Computed values

[B3PW91] wurtzite AlP in P63mc: theoretical minimum vertical band gap = 3.737 eV [measured: AlP (F-43m): smallest direct gap 3.6 eV (298 K)]
[PET-OMat-S (machine-learned potential)] tetragonal LaTeCl in P4/nmm, -1.2% [110] uniaxial strain (remark: without LO-TO splitting): highest phonon wavenumber at q = 0 (without LO–TO splitting) = 237 cm^-1
[MACE-MPA-0 (machine-learned potential)] trigonal Au7GeSi in P3m1: atomic volume = 18 Å3/atom
[PBE] LuInSi2O7 in C2: m_h* (harmonic average over directions) = 2.801 m₀
[BLYP+D4] cubic lanthanum aluminate, (001)-plane biaxial strain: +0.75%: lowest ω_opt(Γ) (< 0 if imaginary) = 138.9 cm^-1
[PBE] trigonal MoTaSe4 in P-3m1, (0001)-plane biaxial strain: +1.5%, cell clamped out of plane (remark: doubtful): near-Fermi-level density of states (DOS, window half-width ≈ 0.4 eV) = 0.348 states/eV per atom
[PBE] rhombohedral Fe9W2Ta in R-3m: atomic volume = 12 Å3/atom
[r2SCAN] monoclinic Ir2B3 in C2/m, +0.75% [001] uniaxial strain: theoretical band gap = 0.0 eV
[HSE06] tungsten disulfide, freestanding sheet: theoretical band gap = 2.4 eV
[PBE+D3(BJ)] 2H-NbS2 in P63/mmc, on the lattice of NbSe2: near-Fermi-level density of states (DOS, window half-width ≈ 0.2 eV) = 0.973 states/eV per atom, polarization-averaged intraband plasma energy = 2.821 eV, ω_p (basal plane) = 3.298 eV, c-axis Drude plasma frequency = 1.457 eV, directionally averaged resistivity–mean free path product = 15.63 10⁻¹⁶ Ω m², ρλ perpendicular to the c-axis = 11.64 10⁻¹⁶ Ω m²
[PBE+D3(BJ)] trigonal Pt4SSe4Te3 in P3m1, (0001)-plane biaxial strain: +0.75%: theoretical band gap = 0.0 eV
[PBEsol] monoclinic In4BrClI2 in Cm, pressure: 1.5 GPa: distance from In to its farthest first-shell neighbor = 3.642 Å, relative change in volume ΔV/V_0 = -5.865 %